Simulation summary

A neutral antimony monovacancy (V_Sb) (site 2 of 2) in Ca8Sb5Te (I-4, no. 82) (28-atom cell, μi = μi(pure element)) was studied in TM (remark: doubtful: it includes the strain energy of another functional's geometry), where its ΔEf equals 1.77 eV. Within r2SCAN+D3(BJ)-ATM, a neutral Zn vacancy in V2Pt9Zn (P4/mmm) (48-atom cell, from the pure elements) (remark: doubtful: it includes the strain energy of another functional's geometry) is found to have a ΔEf of 2.22 eV. A neutral Nb vacancy in Zr4Nb2C3N3 (C2/m) (36-atom cell, from the pure elements) was studied in MACE-MPA-0 (machine-learned potential), where its ΔEf equals 3.95 eV. Within HSE06, a neutral hydrogen interstitial (H_i) in W2SeTe3 (P-3m1, no. 164) (48-atom cell, μi = μi(pure element)) (remark: doubtful: it includes the strain energy of another functional's geometry) is found to have a ΔEf of 1.01 eV.